ordered ZnS0.5Se0.5 (11-20) surface [#156], 3.8-Å-thick slab by LDA => specific surface energy 0.46 J m⁻²
face-centered cubic silver (001) surface, 12.0-Å-thick slab by PBEsol (remark: doubtful: it includes the strain energy of another functional's geometry) => specific surface energy 1.09 J m⁻²; vs measured: Ag (Fm-3m): mean surface energy = 1.14 J/m² (crystal-vapor)